Calculations on Rb2TaBr6Cl in Fd-3m with HSE06 yield a calculated Eg of 3.02 eV.
With an optimally tuned hybrid with spin-orbit coupling, we obtain for SrB2O3F2 in P21 a calculated Eg of 11.01 eV.
With HSE06, we obtain for LiScZr₂Se₆ in P3̄1m a calculated Eg of 1.22 eV.
With HSE06, we obtain for Tl₂Sb₂S in R3m a calculated Eg of 0.00 eV.
With HSE06, we obtain for K₂NaSb in F4̄3m a calculated Eg of 1.44 eV.
With HSE06, we obtain for TlPbI₃ in R3̄ a calculated Eg of 2.99 eV. When TlPbI3 (Cmcm) is measured, the band gap is 2.3 eV (indirect).
Calculations on Ga(OH)F2 in C2 with HSE06 yield a calculated Eg of 6.12 eV.
With HSE06, we obtain for CsNiBr₃ in P6₃/mmc a calculated Eg of 3.69 eV.
With HSE06, we obtain for K2CrF4 in I4/mmm a calculated Eg of 1.59 eV.
With HSE06, we obtain for TlGaO₂ in Ima2 a calculated Eg of 3.25 eV.
With r2SCAN, we obtain for Ag₂FeGeSe₄ in Pc a calculated Eg of 0.62 eV.
With HSE06, we obtain for KLiPt in P63/mmc a calculated Eg of 0.86 eV.
With HSE06, we obtain for Li₂PtO₄H₄(OH)₂ in C2 a calculated Eg of 4.10 eV.
With HSE06, we obtain for RbAgO2 in Pmmm a calculated Eg of 2.32 eV.
With HSEsol, we obtain for RbLuHfO₄ in P2₁/c a calculated Eg of 5.91 eV.
Calculations on BaVIr₅P₂ in P4/mmm with r2SCAN yield a calculated Eg of 0.00 eV.
With HSE06, we obtain for RbTl2SbF6 in Fm-3m a calculated Eg of 3.02 eV.
With r2SCAN, we obtain for Au₂InSn₃ in Pn3̄m a calculated Eg of 0.00 eV.
With r2SCAN, we obtain for C14 VBe₂ in P6₃/mmc (no spin) a calculated Eg of 0.00 eV.
With HSE06, we obtain for CsRbTl2I6 in Fm-3m a calculated Eg of 0.00 eV.
Calculations on MnTaO₄ in I4₁md with r2SCAN yield a calculated Eg of 1.00 eV.
With r2SCAN, we obtain for Lu₂CdTiO₆ in R3 a calculated Eg of 3.27 eV.
Calculations on KErO2 in R-3m with HSE06 (remark: 4f levels left out) yield a calculated Eg of 5.65 eV.
Calculations on monoclinic FeNbO4 in P2/c with r²SCAN+rVV10 yield a calculated Eg of 2.18 eV. As measured, it has an optical gap of 2.04 eV (monoclinic, powder, diffuse reflectance).